Simulation summary

- a free-standing (101) film of 8 cation layers cut from polar orthorhombic (Pca21) HfO2, polar axis c, with 1 × (O replaced by N on the positive face and H⁺ added on the negative face) per 36 Å² cell: one-shot HSE06 on r2SCAN+rVV10 orbitals and geometries (remark: not checked against measurements; sensitive to the arrangement of H; the k-mesh can miss a band edge) χ (bulk CBM, P⁺ surface) 1.43 eV, electron affinity χ of the negatively poled surface, referenced to the bulk conduction band minimum 0.68 eV
- 3-atom Ag cluster on α-cristobalite SiO2(101) with 4.9 F per 100 Å², lowest-energy non-flat-lying structure: r2SCAN+rVV10 shortest Ag-Ag distance in the cluster 2.59 Å, min. distance to a surface oxygen atom 2.53 Å, overall charge state of the cluster from Bader charge analysis 0.08 e, net spin magnetisation of the cluster by Hirshfeld partitioning 0.9 Bohr magnetons, binding energy of the cluster to the surface, relative to the free cluster in the same frozen geometry (positive if bound) 0.55 eV
- Al(CH3)2I adsorbed on Mo(321): r2SCAN+rVV10//rev-vdW-DF2 (remark: the same calculation in rev-vdW-DF2 missed its lab check on binding energies; some starts fell apart, so it may be short-lived) free energy of adsorption with harmonic vibrational contributions at 200 °C and 10 Pa -2.09 eV, free energy of adsorption with harmonic vibrational contributions at 300 °C and 10 Pa -1.79 eV, free energy of adsorption with harmonic vibrational contributions at 400 °C and 10 Pa -1.49 eV
- amorphous Al2O3 with 7.2 OH/nm², reaction O-H* + MoO2Br2 → O-MoO2Br* + HBr at a full inhibitor layer of bis(dimethylamino)dimethylsilane (bound by SiMe2(NMe2)2 + H* → SiC4H12N* + C2H7N; 1.8 per nm²), less one molecule per cell,, 1.11 nm² slab cell, gas phase at 10 Pa: transition-state theory on r2SCAN+rVV10 (remark: not checked against measurements; one patch of a glass that a learned potential made; the slab has a lower form; with estimated vibrations) activation energy of the reaction from the adsorbed state, from the local Arrhenius slope at 400 °C 0.72 eV, log10 of the prefactor of the reaction from the adsorbed state in s⁻¹ at 400 °C 13.2, log10 of the first-order rate constant for reaction of the adsorbed species, in s⁻¹, at 400 °C 7.8, log10 of the reverse rate constant in s⁻¹ at 400 °C 9.2, Arrhenius activation energy of the gaseous product's desorption step, 400 °C 0.32 eV, log10 A (s⁻¹) for desorption of the gaseous product at 400 °C 14.8
- gas-phase reaction SiCl(CH3)3 + SiH3OH → Si(CH3)3(OSiH3) + HCl, second reactant: a molecular model of a lone silanol, in its smallest model; surface modeled: silica: transition-state theory with Eckart tunneling on r2SCAN-D4//ωB97X-D3(BJ) (remark: not checked against measurements) log10 of the high-pressure-limit rate constant (cm³ molecule⁻¹ s⁻¹) at 100 °C -29.6, log10 of the high-pressure-limit rate constant (cm³ molecule⁻¹ s⁻¹) at 200 °C -26.5, log10 of the high-pressure-limit rate constant (cm³ molecule⁻¹ s⁻¹) at 300 °C -24.5, log10 of the high-pressure-limit rate constant (cm³ molecule⁻¹ s⁻¹) at 400 °C -23.0
- SiH2Cl2(ads) on Si0.5Ge0.5(100)-(2×1)-Cl, with two Cl per dimer, one on each atom, molecularly adsorbed at 0.82 per nm²: r2SCAN+rVV10 (remark: not checked against measurements; one random arrangement of the alloy) energy of adsorption, negative when adsorption is favorable -0.24 eV
- *SiH2Cl2 → *SiHCl2 + *H on Mo3Si(110) (Si-terminated): rev-vdW-DF2 d(Si–H) at the transition state for the bond being cleaved 2.28 Å, imaginary frequency of the transition state (magnitude, rigid slab) 476 cm⁻¹, net charge on the adsorbate at the saddle point (Bader partitioning) -0.63 e, zero-point energy correction to the forward activation energy -0.06 eV
- single Ru-for-Mo substitution 1.1 Å under the terminating Si plane of tetragonal MoSi2(112): rev-vdW-DF2 (remark: this method missed its lab check on pure metals) substitution energy E_sub (Ru on the Mo site, elemental solid reference states) -0.32 eV, solute segregation energy (zero at the corresponding site 5.0 Å deep, negative where this site is more stable) -0.39 eV